First-principles data

crystal  system  method  remark  electrostatic potential step (vacuum above minus below) [mV]  interlayer shear mode of rigid layers [cm-1]  interlayer breathing mode of rigid layers [cm-1]
vertically stacked bilayer of PtSSe over HfS2 (PtSSe ordered S-Pt-Se from below) in AbC AbC stacking  stacking listed bottom to top, anions in uppercase, layers strained to a common in-plane lattice constant  rev-vdW-DF2  not checked against measurements  550.3  19.9  30.4